formula & symmetry & theory & remark & average volume per atom [Å^3/atom] \\
\hline
AuS & C2/m & LDA & doubtful: it relaxed to a cell whose proportions differ from the given one's by over 8% & 19.0 \\